Computed values

| Formula | Symmetry | System | Theory | Density of states within about 0.2 eV of the Fermi level [states/eV per atom] |
|---|---|---|---|---|
| HfZrSi2 | Pmn21 | (100) face, 7.5 Å slab | PW91 | 0.441 |
| titanium | - | slab model of the (10-10) surface, ≈13 Å thick, Ti → Nb substitution at the outermost Ti sites | LDA | 1.411 |
| TaMo | Cmmm | (100) face, 6.5 Å slab | PBE | 1.774 |
| Zr6CN5 | Cmmm | (010) face, 20.6 Å slab | PBE | 0.278 |